Within PET-OMat-S (machine-learned potential), Ag5Ta (C2/m) is found to have a bulk modulus B of 108 GPa.
Within PBEsol, Cr2InC (R3m) is found to have a bulk modulus B of 181 GPa.